Calculated properties

Q: What does GFN1-xTB (tight binding) give for AlCu₈ (space group I4/mmm, #139)?
A: The elastic stiffness constant C44 is 15.99 GPa, the νH is 0.416, the isotropic aggregate VP is 3.274 km/s, the transverse acoustic velocity vT in polycrystalline form is 1.244 km/s and the Debye temperature from elastic constants is 172.3 K.

Task: estimate the DFT (LDA) result for Zn₂PbO₃ (space group Immm, #71) (lattice parameters set to BaZn₂O₃ values).
Answer: K0 124 GPa

Q: What does DFT-PBEsol give for Bi₃FeRh₄La₂ (space group P4̄m2, #115) (remark: not the ground state; without LO-TO splitting)?
A: The maximum zone-center phonon frequency (no LO-TO splitting) is 220 cm^-1.

Task: estimate the MS1 result for KYHfTiO6 (space group F-43m) (at 8 GPa).
Answer: direction-averaged hole mass mh (harmonic mean) 1.180 m₀